DFT results

Task: estimate the HSE06@PBE result for the (100) surface plane of Al2 Ga1 N1 P2 (I-4m2, tetragonal) (7.3 Å slab).
Answer: ionization energy 5.50 eV

Task: estimate the PBE+D3 result for the (010) surface of Ga2AlSb3 (Imm2) (19.5 Å film).
Answer: ionization energy 4.56 eV

Task: estimate the LDA result for the (001) surface of stishovite (SiO2) (P42/mnm) (4.0 Å film).
Answer: ionization energy 7.21 eV
Measurements on SiO2 (amorphous) find an ionisation energy of 9.4 eV.

Task: estimate the PBEsol result for the (100) surface plane of Ag3PS4 (silver thiophosphate) (Pmn21, orthorhombic) (11.3 Å slab).
Answer: ionization energy 5.61 eV

Task: estimate the PBE+D3(BJ) result for the (11-20) surface plane of As1 Ga2 N1 (R3m, rhombohedral) (7.2 Å slab).
Answer: ionization energy 4.89 eV

Q: What does LDA give for a sheet of MoSTe (Cm) (2 layers) (remark: doubtful)?
A: The ionization energy is 5.41 eV.

Q: What does SCAN give for the (11-20) surface plane of S1 Sn2 Te1 (R-3m, rhombohedral) (4.3 Å slab)?
A: The ionization energy is 4.95 eV.

Q: What does PBE give for the (100) surface plane of As3 Ga2 In1 (I-4m2, tetragonal) (4.2 Å slab)?
A: The ionization energy is 5.09 eV.

Task: estimate the LDA result for a (11-20) film of Ga2PSb (about 8 Å thick ({110} on the underlying cubic axes), with As for the outermost Sb).
Answer: ionization energy 5.20 eV

Q: What does LDA give for a sheet of Bi1 Sb1 Te3 (R3m, rhombohedral) (number of layers: 1)?
A: The ionization energy is 5.27 eV.

Task: estimate the HSE06+D3(BJ) result for the (110) surface plane of chalcopyrite cadmium germanium arsenide (6.3 Å slab).
Answer: ionization energy 5.54 eV

Q: What does PBEsol give for the (110) surface plane of Hf1 Ni1 Si1 (F-43m, cubic) (4.0 Å slab)?
A: The ionization energy is 3.98 eV.